DFT results

A surface N atom (bonded to 3 H and Al; donating 2 H bonds to Cl, donating an H bond to N; 0.1 Å above the adsorbate-free surface's top heavy atom) beside the adsorbed product of the step N-H* + TiCl4 → N-TiCl3* + HCl on AlN (10-10) face with all top aluminum sites singly occupied by NH₂ and all top nitrogen sites singly occupied by hydrogen (adsorption density 1.08 nm⁻²) was studied in r2SCAN+rVV10 (remark: the product may have lower forms), where its N-H bond length (min) equals 1.03 Å, its longest N–H bond length equals 1.04 Å, its d_N-Al equals 1.94 Å, its shortest donated H···Cl hydrogen-bond length equals 2.23 Å and its H···acceptor distance of the hydrogen bond donated to N equals 1.95 Å. Within r2SCAN+rVV10, a surface N atom (bonded to 3 H and Si; donating an H bond to N, donating 2 H bonds to O; level with the adsorbate-free surface's top heavy atom) beside reacted trifluoroacetylacetone (enol) (split into C5H4F3O2 (with no bond to the surface) and H (on N)) on β-Si₃N₄(0001) surface with 6.0 NH₂ and 6.0 NH groups per nm² (adsorption density 0.67 nm⁻²) (remark: other products may be lower) is found to have a N-H bond length (min) of 1.02 Å, a longest N–H bond length of 1.05 Å, a d_N-Si of 1.82 Å, a shortest donated H···O hydrogen-bond length of 1.65 Å and a H···acceptor distance of the hydrogen bond donated to N of 2.08 Å.